First-principles data

hexagonal ZnSe by PBE0@PBE => theoretical Eg (direct) 2.886 eV [observed: band gap = 2.8 eV (wurtzite)]
GaAlN2 [P3m1] by HSEsol => theoretical Eg (direct) 3.969 eV
I4 Si1 [P-43m] by HSE06 hybrid DFT => theoretical Eg (direct) 2.903 eV
Ga1 Se1, nanosheet by r2SCAN meta-GGA => theoretical Eg (direct) 2.544 eV